First-principles data

Compound  Case  Method  Remark  Electrostatic potential jump from the vacuum below to the vacuum above [mV]
bilayer of GaSe-type GaInS2 (S-Ga-In-S from the bottom) on HfSe2 in AbC CaaC stacking  stacking listed bottom to top, anions in uppercase, layers strained to a common in-plane lattice constant  HSE06-D3(BJ) on r2SCAN+rVV10 geometries  not checked against measurements  -318.6